α-cristobalite SiO2(101) with 4.9 single silanols per nm², N atom (in a molecule with no bond to the surface; bonded to 3 C; accepting an H bond from O) of intact adsorbed NEt3, coverage 0.61 per nm² by r2SCAN+rVV10 → N-C bond distance 1.48 Å, H···acceptor distance of the hydrogen bond accepted from O 1.51 Å, height z (z = 0 at the top heavy atom of the adsorbate-free surface) 2.1 Å